Calculated properties

With rev-vdW-DF2, we obtain for InAgClBr (space group Amm2, #38) (ε_[100] = -0.5%, uniaxial) a m$_e$* of 0.40 m0.